First-principles data

Formula  Theory  Remark  VBM of BaSrTi2O6 relative to RbErO2 [eV]  CBM of BaSrTi2O6 relative to RbErO2 [eV]
BaSrTi2O6(100) (I4mm) [perovskite (110)]/RbErO2(10-11) (R-3m) stack  r2SCAN+rVV10 with HSE06 band edges  4f levels left out  0.14  -1.64